DFT results

Q: What does r²SCAN give for tetragonal TiNi4Al3 in P4/mmm?
A: The Im ε_inter at ħω = 0.5 eV is 32, the Im ε_inter at ħω = 0.75 eV is 23, the Im ε_inter at ħω = 1 eV is 22, the Im ε_inter at ħω = 1.25 eV is 18, the Im ε_inter at ħω = 1.5 eV is 11 and the Im ε_inter at ħω = 2 eV is 17.

Task: estimate the r²SCAN result for tetragonal CaAg8Zn4 in I4/mmm.
Answer: Im ε_inter at ħω = 0.5 eV 99, Im ε_inter at ħω = 0.75 eV 48, Im ε_inter at ħω = 1 eV 27, Im ε_inter at ħω = 1.25 eV 30, Im ε_inter at ħω = 1.5 eV 20 and Im ε_inter at ħω = 2 eV 10

Task: estimate the r2SCAN+rVV10 result for Ba2Pd2Bi3 in Cmcm.
Answer: Im ε_inter at ħω = 0.5 eV 30, Im ε_inter at ħω = 0.75 eV 33, Im ε_inter at ħω = 1 eV 27, Im ε_inter at ħω = 1.25 eV 23, Im ε_inter at ħω = 1.5 eV 23 and Im ε_inter at ħω = 2 eV 14

Task: estimate the r²SCAN result for monoclinic Au8Zn2Sn in C2/m.
Answer: Im ε_inter at ħω = 3 eV 8.8 and Im ε_inter at ħω = 5 eV 4.6

Task: estimate the r2SCAN+rVV10 result for triclinic Mg2SnBi in P1.
Answer: Im ε_inter at ħω = 3 eV 22 and Im ε_inter at ħω = 5 eV 5.8

Q: What does r²SCAN give for trigonal PdAg6Zn10 in P-31m?
A: The Im ε_inter at ħω = 3 eV is 10 and the Im ε_inter at ħω = 5 eV is 3.1.

Q: What does r²SCAN give for tetragonal LaRh2GaSi in P4/nmm?
A: The Im ε_inter at ħω = 3 eV is 13 and the Im ε_inter at ħω = 5 eV is 7.4.

Task: estimate the r²SCAN result for Y3ScAg4 in P4/mmm.
Answer: Im ε_inter at ħω = 3 eV 6.2 and Im ε_inter at ħω = 5 eV 5.5